* BaSnZr2O6 (P4/mmm): GGA-PBE (remark: doubtful: it includes the strain energy of another functional's geometry) energy of formation -2.8 eV per atom
* Si5C7 (Cm): LDA (remark: doubtful: it includes the strain energy of another functional's geometry) energy of formation 0.4 eV per atom
* SnGeSSe (P3m1): SevenNet-l3i5 (machine-learned potential) energy of formation -0.3 eV per atom
* SrHfO3 (P4/mbm): r²SCAN energy of formation -3.7 eV per atom [lab value: SrHfO3 (monoclinic): formation enthalpy -1827 kJ/mol, or -3.787 eV/atom]